Crystal, Symmetry, System, Method, Result, experiment
orthorhombic Ba2GeS4, "Pnma, No. 62", mobile holes (h⁺), r²SCAN + SOC, "S (300 K, doping 1e+18 cm⁻³) 577 μV/K; S (300 K, doping 1e+19 cm⁻³) 382 μV/K; S (300 K, doping 1e+20 cm⁻³) 206 μV/K; S (300 K, doping 1e+21 cm⁻³) 82 μV/K", -
chalcopyrite AgGaS2, I-42d, -, HSE06, clamped-ion dielectric permittivity ε(∞) 5.73; index of refraction 2.39; Δn 0.055; sub-gap reflectivity R 0.169; electronic contribution to the polarizability 12.6 Å³ per formula unit, "electronic permittivity = 5.7 (chalcopyrite), refractive index = 2.32 (chalcopyrite), size of the birefringence = 0.054 (at 10600 nm)"